Task: estimate the PBEsol result for the (010) surface of PtNiSi2 in Pmc21 (5.8 Å film).
Answer: surface energy 2.3 J/m2